When MgYZn2In [I-4m2] is calculated with DFT-PBEsol, the volume per atom is 20.3 Å³/atom.

When AgAlSiTe4 [I-4, #82] is calculated with SG4, the volume per atom is 29.2 Å³/atom.

When Ca4BiTe2Br [I4/mmm, #139] (at 2 GPa) is calculated with DFT-PBEsol, the volume per atom is 29.5 Å³/atom.

We ran MACE-MPA-0 (machine-learned potential) on Pb5CdS5Se [P3m1] (+2% uniaxial strain along [0001]) and found that its volume per atom is 26.8 Å³/atom.

When Al2ScPd2 [C2/m, #12] is calculated with DFT-PBEsol, the volume per atom is 16.5 Å³/atom.

We ran DFT-r2SCAN on Ca2LaBiO6 [C2/m, #12] and found that its volume per atom is 15.2 Å³/atom.

When Mg4Bi2O [I4/mmm, #139] is calculated with DFT-r2SCAN, the volume per atom is 20.3 Å³/atom.

We ran DFT-PBEsol on PdSnF6 [R-3m, #166] and found that its volume per atom is 13.0 Å³/atom.

When AgInC4P2N2 [Cmm2] is calculated with DFT-PBEsol, the volume per atom is 29.8 Å³/atom.

When ordered PtSi0.75Ge0.25 [Pm, #6] is calculated with optB88-vdW, the volume per atom is 16.1 Å³/atom.

We ran SevenNet-0 (machine-learned potential) on Mg6SO3Se2 [P1] and found that its volume per atom is 18.1 Å³/atom.

When AgGeSiAs3 [P1] is calculated with DFT-HSE06, the volume per atom is 23.1 Å³/atom.

When CsRbCaI4 [I4mm, #107] is calculated with PET-MAD-S 1.6 (machine-learned potential), the volume per atom is 50.6 Å³/atom.

We ran DFT-r2SCAN on VTiSiC3 [P3m1] (at 3 GPa) and found that its volume per atom is 11.4 Å³/atom.

When La2PtAl3 [R-3m] is calculated with MS2, the volume per atom is 20.7 Å³/atom.

We ran DFT-HSE06 on GaAl2N3 [I4/mmm, #139] (at 5 GPa) and found that its volume per atom is 8.4 Å³/atom.